Computed values

tetragonal CeHSe [I4_1md, #109] by r2SCAN -> lead of the best altermagnetic order over the best other -3.5 meV per magnetic atom
tetragonal SrMn2Co2Ge3 [P4mm, #99] by r2SCAN -> lead of the best altermagnetic order over the best other -4.3 meV per magnetic atom